When alpha-AuO2F6 (external pressure of 1 GPa) is calculated with HSE06+D3(BJ) (remark: without LO-TO splitting), the highest zone-center phonon frequency is 2009 cm-1.
When tetragonal Co-Al-Ru-Cu compound CoAlRuCu in I4/mmm, No. 139 is calculated with HISS, the volume is 12.8 Å³/atom.
We ran PET-OMAD-S (machine-learned potential) on monoclinic Mg-Pt-Au-Ga compound Mg4Pt3AuGa2 in C2, No. 5 (biaxially strained by +3% in the (001) plane) and found that its lowest optical phonon at the zone centre (negative if imaginary) is 51.43 cm⁻¹.
When Ag2SnSSe2 in Cmc21 is calculated with optPBE-vdW, the formation energy is -0.24 eV/atom.